We ran HSE06 hybrid DFT on a neutral missing Ta atom in orthorhombic Zr3TaSi2 (Fmm2, No. 42) (36-atom host supercell, chemical potentials taken from the elemental phases) (remark: doubtful: it includes the strain energy of another functional's geometry) and found that its formation energy E_f is 4.3 eV. When a neutral Ta-on-Ni antisite in TaNi3 (P63/mmc) (24-atom cell, Ni-rich) is calculated with mBEEF (remark: doubtful: it includes the strain energy of another functional's geometry), the formation energy E_f is 2.9 eV. We ran r2SCAN meta-GGA on a neutral Li interstitial defect in hexagonal ordered SrAuP0.5As0.5 (P-6m2, No. 187) (24-atom host supercell, chemical potentials taken from the elemental phases) and found that its formation energy E_f is 1.5 eV. We ran HSE06 hybrid DFT on a neutral H interstitial defect in hexagonal TaWIr6 (P-6m2, No. 187) (24-atom host supercell, chemical potentials taken from the elemental phases) (remark: doubtful: it includes the strain energy of another functional's geometry) and found that its formation energy E_f is 0.9 eV. When a neutral missing S atom (site 3 of 6) in monoclinic ordered Mg0.375Cd0.625S0.75Se0.25 (Cm, No. 8) (32-atom host supercell, chemical potentials taken from the elemental phases) is calculated with DFT-LDA (remark: doubtful: it includes the strain energy of another functional's geometry), the formation energy E_f is 3.2 eV. When a neutral Ni vacancy (site 1 of 4) in La3YNi8 (Cm) (36-atom cell, from the pure elements) is calculated with r2SCAN meta-GGA, the formation energy E_f is 1.7 eV. When a neutral Se-on-Pb antisite in Li2PbGeS3Se (Cm) (32-atom cell, from the pure elements) is calculated with vdW-DF3-opt2 (remark: doubtful: it includes the strain energy of another functional's geometry), the formation energy E_f is 2.3 eV. When a neutral missing Ir atom (11-fold site) in hexagonal ScIr6Si4 (P-6m2, No. 187) (33-atom host supercell, chemical potentials taken from the elemental phases) is calculated with MACE-MPA-0 (machine-learned potential), the formation energy E_f is 1.8 eV. We ran HSE06 hybrid DFT on a neutral Li interstitial defect in monoclinic Ge5Si7 (P2, No. 3) (supercell size: 48 atoms, chemical potential limit: Ge-rich) (remark: doubtful: it includes the strain energy of another functional's geometry) and found that its formation energy E_f is 0.4 eV. When a neutral Ir vacancy (site 3 of 3) in Y2Ir4Ge3Si (P-4m2) (30-atom cell, from the pure elements) is calculated with N12 (remark: doubtful: it includes the strain energy of another functional's geometry), the formation energy E_f is 1.7 eV. When neutral In on the Ga site (site 2 of 2) in monoclinic ScInGaN3 (C2, No. 5) (36-atom host supercell, chemical potentials taken from the elemental phases) is calculated with HSE06 hybrid DFT (remark: doubtful: it includes the strain energy of another functional's geometry), the formation energy E_f is 0.7 eV. We ran MACE-MPA-0 (machine-learned potential) on a neutral missing Sn atom (next to 2 C) in monoclinic Sn2Ge5C (Pm, No. 6) (32-atom host supercell, chemical potentials taken from the elemental phases) and found that its formation energy E_f is 1.6 eV.